DFT results

| Crystal | Space group | Functional | Remark | Mean electron effective mass [m_e] |
|---|---|---|---|---|
| Ca2ICl3 | Cm | r2SCAN+D3(BJ) | doubtful | 1.28 |